{"formula": "PbH4", "sg": "C2/c", "case": "at 2 GPa", "xc": "HSE06+D3(BJ)", "calculated E_g (direct) [eV]": 4.805}